Task: estimate the r2SCAN+rVV10 result for a (201)-oriented surface of orthorhombic Rb2SnCl2F2 (Pnma).
Answer: surface energy 0.2 J/m²

Task: estimate the r2SCAN meta-GGA result for SrY5P2S4 (P63/mmc).
Answer: formation energy -2.2 eV per atom